Formula, Symmetry, Case, experiment, Theory, Remark, Result
Fe5NiGa2, I4/mmm, "under biaxial strain of -3% in the (100) plane, other dimensions fixed", -, DFT-PBEsol, without LO-TO splitting, highest zone-center phonon 358 cm-1
Ca4PbO5, I4/m, -, -, DFT-PBEsol, -, volume 14.4 Å³/atom
CuAlSi2O6, R32, -, -, DFT-r2SCAN, -, volume 8.2 Å³/atom
HfIr2Si2, I4/mmm, -, -, SCAN, doubtful: it includes the strain energy of another functional's geometry, formation energy -0.95 eV/atom
PbGeSi4, P3m1, -, -, DFT-r2SCAN, -, density 4.643 g/cm³; mean distance to the nearest neighbour 2.421 Å; lattice constant a 4.026 Å; lattice constant c 19.99 Å; mean distance from the Pb site to its 4 nearest neighbours 2.608 Å
palladium diphosphide (PdP2), C2/c, -, band gap 0.65 eV, DFT-PBEsol, -, calculated band gap 0.20 eV
Gd6TeO12, R-3, -, -, DFT-r2SCAN, -, electron effective mass 0.68 m_e
LiAg2NbS4, P-42m, -, -, LAK, -, formation energy -0.88 eV/atom
SrCaCuGa, R3m, -, -, DFT-r2SCAN, -, "density of states within about 0.2 eV of the Fermi level 0.742 states/eV per atom; mean Fermi velocity 3.914 10⁵ m/s; Drude plasma energy (mean over directions) 3.750 eV; Drude plasma energy (in the basal plane) 3.836 eV; Drude plasma energy (along c) 3.572 eV; resistivity times mean free path, ρλ (mean over directions) 18.23 10⁻¹⁶ Ω m²"
Ca2AgAs, Fm-3m, -, -, DFT-PBEsol, -, bulk modulus 51 GPa
LaY2LuO6, P3m1, -0.5% (0001) biaxial strain, -, vdW-DF2, doubtful: the cell isn't fully relaxed, volume 15.0 Å³/atom
ZnInAlS4, I-4, -3% (100) biaxial strain, -, DFT-r2SCAN, -, lattice constant c 10.10 Å; density 3.610 g/cm³; mean distance to the nearest neighbour 2.289 Å; shortest distance from Zn to its first shell of neighbours 2.327 Å; longest distance from Zn to its first shell of neighbours 2.333 Å; strain normal to the (100) plane 3.139 %
In5GaSb6, P3m1, -, -, B3PW91, -, calculated smallest direct gap 0.372 eV
carborundum (SiC), Imm2, -, "SiC (cubic, beta, F-43m): formation enthalpy -65.3 kJ/mol (298.15 K)", DFT-r2SCAN, -, formation energy 0.36 eV/atom
BaCdCu2O4, Cmmm, -, -, DFT-HSE06, -, bulk modulus 75 GPa
GaAlP2, P21/m, -, -, DFT-PBEsol, -, volume 20.6 Å³/atom
KB3S5, P1, +1.2% axial strain in the [010] direction, -, DD-PBE0, -, calculated band gap 4.42 eV
LuGeBi, Cmcm, -, -, SevenNet-l3i5 (machine-learned potential), -, formation energy -0.47 eV/atom
Cu2CdSiSSe3, Cm, +1.6% axial strain in the [100] direction, -, PBE0, -, volume 21.9 Å³/atom
Zr2AgCu, P4mm, -, -, DFT-r2SCAN, -, density of states within about 0.2 eV of the Fermi level 0.556 states/eV per atom; mean Fermi velocity 4.934 10⁵ m/s
scheelite-type hafnium(IV) silicate, I41/a, -2.4% (110) biaxial strain, unstrained HfSiO4 (amorphous): band gap 6.0 eV, DFT-HSE06, -, calculated band gap 6.74 eV
InSe, I4/mmm, -, -, r2SCAN+D3(BJ), -, volume 24.6 Å³/atom
rocksalt cadmium monosulfide, Fm-3m, +1% axial strain in the [110] direction, "unstrained CdS (hexagonal, P63mc): band gap 2.42 eV", sX-LDA, -, calculated band gap 0.93 eV
TiIr2Al, Fm-3m, -, -, PET-OMAD-S (machine-learned potential), -, volume 14.1 Å³/atom
Ba3SrHf2S8, C2, -, -, DFT-PBEsol, -, static dielectric constant 10.2
MoRh2, P63/mmc, -, -, DFT-PBEsol, -, "elastic constant C33 475.2 GPa; elastic constant C44 47.72 GPa; Drude plasma energy (mean over directions) 3.917 eV; Drude plasma energy (in the basal plane) 3.972 eV; Drude plasma energy (along c) 3.804 eV; resistivity times mean free path, ρλ (mean over directions) 10.70 10⁻¹⁶ Ω m²"
BaAlGaB2O7, R3, "+2.4% strain along [11-20], no Poisson relaxation", -, DFT-PBEsol, -, "energy relative to the unstrained cell 4.524 meV/atom; uniaxial stress, positive in tension 3.970 GPa"
BaRaCaWO6, F-43m, -, -, DFT-r2SCAN, doubtful, hole mass (harmonic mean over directions) 2.105 m_e
Sr2Zr3O8, C2/m, -, -, MACE-MPA-0 (machine-learned potential), -, volume 15.9 Å³/atom
Ti2NiSi, P4/mmm, on the lattice of V2NiSi, -, HISS, -, magnetic moment 0.56 μB/atom
CaCu4As2, R-3m, applied [0001]–[1-100] shear of +4.5%, -, PET-OMAD-S (machine-learned potential), -, lowest optical phonon at the zone centre (negative if imaginary) 59.51 cm⁻¹
Ni6Ga4AlTl, I4/mmm, -, -, MACE-MPA-0 (machine-learned potential), without LO-TO splitting, highest zone-center phonon 241 cm-1